We ran AM05 on cubic perovskite SrNbO<sub>3</sub> (-2.4% biaxial strain in the (001) plane) (remark: doubtful: the k-mesh, or the interpolation on it, may be too coarse) and found that its density of states at the Fermi level is 0.236 states/eV per atom. We ran WC on orthorhombic MnCoPdNi [Pmm2] and found that its net magnetic moment is 1.6 μB/atom.